Q: What does HSE06 give for Ga6N2Sb3As [P1]?
A: The DOS within ~0.4 eV of E<sub>F</sub> is 0.080 states/eV per atom.

Q: What does r²SCAN give for ZnHg3S4 [R3m]?
A: The ΔE<sub>f</sub> is -0.39 eV/atom.